DFT results

Calculations on the second saddle point along the reaction path for Ga–N bond rupture by HBr in water-solvated Ga(OH)$_{2}$(H$_{2}$O)-NHGa(OH)$_{2}$(H$_{2}$O) (cluster model for GaN) (3 further explicit waters, etchant at 1 mol/L, its parts already together, a path on which the metal first binds the new group; at this point: Ga-N breaks) with B3LYP-D4/C-PCM yield a length of the Ga–N bond to the leaving group of 2.937 Å and a magnitude of the imaginary wavenumber of 96 cm^-1.
Calculations on the polar dissociation of an isolated (CF$_{3}$)$_{2}$C=CH$_{2}$ molecule to CF$_{3}$C(CF$_{2}$)CH$_{2}$⁺ and F⁻ by electron impact (parent molecule: hexafluoroisobutene) with CCSD(T)//ωB97X-D3(BJ) (remark: not checked against measurements) yield a reaction threshold energy from thermochemistry at 0 K of 9.74 eV.